First-principles data

| Formula | Symmetry | Functional | R2SCAN gap with the coupling [eV] |
|---|---|---|---|
| Ba2Cu2TeSF2 | P4mm | r2SCAN + spin-orbit coupling | 1.45 |